First-principles data

* C (Fd-3m), pair made of a substitutional O impurity and a substitutional Mg impurity, charge +2, spin 1, about C3v symmetry, nucleus: C with 4 C at 1.49 to 1.55 Å, 1.49 Å from the atom with the most spin, mean of 6 alike: HSE ¹³C hyperfine A-tensor eigenvalue closest to zero -3.80 MHz, middle principal component of the carbon-13 HFC tensor (ordered by magnitude) -7.72 MHz, ¹³C hyperfine principal value Azz (largest in magnitude) -8.71 MHz, core contribution to A_iso(¹³C) -0.58 MHz
* a-Al2O3-coated a-InGaZn4O7, O atom (bonded to 3 Al at 1.78 to 1.85 Å; 5.7 Å from the defect's centre; 2.4 Å into the amorphous Al2O3 from the interface) at interstitial O (charge -2; 0.3 Å into the amorphous Al2O3 from the interface) in a stack: HSE (remark: one small model of the interface; includes a wider rearrangement of the stack; atoms move off their sites) oxygen partial atomic charge (IAO scheme, ground state) -0.91 e
* polar o-Hf0.5Zr0.5O2 with 6.25% of the cations replaced by Tm and 1.56% of the O sites left vacant as compensation, 0 GPa, Hf15Zr15Tm2O63 quasirandom supercell, single configuration: r2SCAN+rVV10 theoretical density 8.277 g cm⁻³, effective polar phonon frequency 304 cm-1
* hydrolytic cleavage of the indium–arsenic bond of the InAs model compound In(OH)2(H2O)-AsH2 by H2O in an aqueous medium, pure-water hydrolysis, 6 explicit water molecules added: LC-ωPBE-D3(BJ)/SMD//B3LYP-D4 (remark: this method missed its lab check; the change with temperature is unreliable; the metal has fewer neighbors than in many solids, so may react far more easily than its film; the metal may hold too few waters; ωB97M-V's barriers on metals are below measured ones) log10 of the Eyring rate constant per bond (s⁻¹) in pure water at 80 °C 0.1, log10 of the Eyring rate constant per bond (s⁻¹) in pure water at 160 °C 1.3